transition-state theory on r2SCAN+rVV10 predicts that the reaction H* + H* → H2(g) (recombinative desorption) at the two atoms of one dimer (Si-H and Si-H) on otherwise clean Si(001)-2x1 strained in plane by −1.5% (slab model with a 2.29 nm² lateral cell) (remark: this method missed its lab check on barriers) has a log₁₀ of the first-order rate constant for barrier crossing at 400 °C, in s⁻¹ of -4.5, a log₁₀ of the first-order rate constant for barrier crossing at 600 °C, in s⁻¹ of -0.3, a log₁₀ of the first-order rate constant for barrier crossing at 800 °C, in s⁻¹ of 2.3 and a log₁₀ of the first-order rate constant for barrier crossing at 1000 °C, in s⁻¹ of 4.0.